First-principles data

Na15Nd12Bi7O36 [P1] / DFT-HSE06 (remark: 4f levels left out) / calculated band gap 2.70 eV
La2MgPtSe5 [Pnma] / r²SCAN+rVV10 / calculated band gap 0.86 eV